First-principles data

compound; symmetry; case; theory; remark; result
cubic InP; F4̄3m; P-on-In antisite defect adjacent to a P-on-In antisite defect, charge +2, atom: P with 4 P at 2.23 to 2.26 Å, part of the defect; r2SCAN ΔSCF; "such values missed their lab check, which had only other elements; one k-point can split like atoms by about 0.3 eV"; "EB(P 2p) − EB(P 2p, perfect crystal) 3.08 eV; initial-state P 2p binding-energy shift with respect to the pristine crystal 2.97 eV; screening contribution to the P 2p binding-energy shift with respect to the pristine crystal 0.11 eV"
hexagonal GaN; -; P-on-N substitution adjacent to a S-on-N substitution, charge +1, atom: P with 4 Ga at 2.18 to 2.21 Å, part of the defect; PBEsol ΔSCF on r2SCAN geometries; such values missed their lab check, which had only other elements; P 2p core-level binding energy shift relative to substitutional P on the Ga site in charge state +2 -5.29 eV